When hexagonal IrBO3 (P6_322, hexagonal) is calculated with hybrid DFT (HSE06), the formation enthalpy is -1.5 eV per atom.